r2SCAN predicts that a Ga atom (bonded to 4 O; 3.62 Å from the defect) at an O vacancy holding one H (charge -1; as H on metal; the missing O was bonded to 2 In, 1 Ga and 1 Zn; nearest metals Zn at 1.8 Å, Ga at 1.9 Å, In at 2.0 Å, In at 2.6 Å and In at 3.8 Å) in amorphous InGaZnO4 of low density (5.24 g/cm³) (remark: not checked against measurements; a learned potential made the glass; it may ionize in a larger cell; metals trap two of the electrons, and in HSE06 such forms are almost never as stable as charge +1; without the cell's charged background, about 0.2 eV higher per unit of positive charge; with the core hole its sign may differ) has an initial-state Ga 1s binding-energy shift (relative to its element's mean in the defect-free film) of 0.17 eV and an initial-state Ga 1s binding-energy shift (relative to the same atom without the defect) of -0.04 eV.